Calculated properties

V8Ru (space group No. 139) / r²SCAN / DOS within ~0.4 eV of EF: 1.188 states/eV per atom
Ni6In2SnSb (space group Pmm2), neutral Ni vacancy (next to 2 In, 6 Ni, 2 Sb and 1 Sn), 30-atom cell / PBEsol / DOS within ~0.4 eV of EF: 0.609 states/eV per atom